Compound, Functional, Remark, Minimum energy thermochemically required for the reaction at 0 K [eV]
gas-phase ion-pair formation e⁻ + SnEt3 → SnEt2⁻ + C2H5⁺ + e⁻, ωB97M-V//ωB97X-D3(BJ), not checked against measurements, 8.72
the gas-phase dissociative electron attachment e⁻ + InFBr → InBr⁻ + F, ωB97M-V//ωB97X-D3(BJ), not checked against measurements, 2.24